Calculated properties

Within ωB97M-V//ωB97X-D3(BJ), gaseous CrI (name: chromium monoiodide) (remark: a ground state's spin is unsure) is found to have an energy change of the anion on relaxation from the neutral geometry of -0.12 eV. Within ωB97M-V//ωB97X-D3(BJ), gaseous PbOF (name: fluorooxolead) is found to have an energy change of the anion on relaxation from the neutral geometry of -0.41 eV. gaseous FeBr(CO)4 (name: bromotetracarbonyliron) was studied in ωB97M-V//ωB97X-D3(BJ), where its energy change of the anion on relaxation from the neutral geometry equals -0.69 eV. Within ωB97M-V//ωB97X-D3(BJ), gaseous FeH(CO)2 (name: dicarbonylhydridoiron) (remark: a ground state's spin is unsure; spin-contaminated) is found to have an energy change of the anion on relaxation from the neutral geometry of -0.44 eV. gaseous CuCl(NH2) (name: amidochlorocopper) was studied in ωB97M-V//ωB97X-D3(BJ), where its energy change of the anion on relaxation from the neutral geometry equals -0.10 eV. gaseous Mo(NtBu)2H (name: bis(tert-butylimido)hydridomolybdenum) was studied in ωB97M-V//ωB97X-D3(BJ) (remark: a ground state's spin is unsure; spin-contaminated; lacks the spin-orbit correction), where its energy change of the anion on relaxation from the neutral geometry equals -0.40 eV. gaseous MnO2 (name: manganese dioxide) was studied in ωB97M-V//ωB97X-D3(BJ), where its energy change of the anion on relaxation from the neutral geometry equals -0.26 eV. Within ωB97M-V//ωB97X-D3(BJ), gaseous NbO2 (name: niobium dioxide) (remark: spin-contaminated) is found to have an energy change of the anion on relaxation from the neutral geometry of -0.04 eV. Within ωB97M-V//ωB97X-D3(BJ), gaseous CCl2BrI (name: bromodichloroiodomethane) is found to have an energy change of the anion on relaxation from the neutral geometry of -1.02 eV. Within ωB97M-V//ωB97X-D3(BJ), gaseous NbCl5(AsH3) (name: (arsine)pentachloroniobium) is found to have an energy change of the anion on relaxation from the neutral geometry of -0.39 eV. gaseous NbS (name: niobium monosulfide) was studied in ωB97M-V//ωB97X-D3(BJ) (remark: a ground state's spin is unsure; spin-contaminated), where its energy change of the anion on relaxation from the neutral geometry equals -0.03 eV. Within ωB97M-V//ωB97X-D3(BJ), gaseous AsH2I (name: iodoarsine) is found to have an energy change of the anion on relaxation from the neutral geometry of -1.04 eV. Within ωB97M-V//ωB97X-D3(BJ), gaseous MoBr5 (name: molybdenum pentabromide) is found to have an energy change of the anion on relaxation from the neutral geometry of -0.73 eV. gaseous AsBr2 (name: arsenic dibromide) was studied in ωB97M-V//ωB97X-D3(BJ) (remark: a ground state's spin is unsure), where its energy change of the anion on relaxation from the neutral geometry equals -0.18 eV. Within ωB97M-V//ωB97X-D3(BJ), gaseous Ni(O2CH) (name: (formato)nickel) (remark: a ground state's spin is unsure) is found to have an energy change of the anion on relaxation from the neutral geometry of -0.05 eV. Within ωB97M-V//ωB97X-D3(BJ), gaseous GeOF (name: fluorooxogermanium) is found to have an energy change of the anion on relaxation from the neutral geometry of -0.22 eV.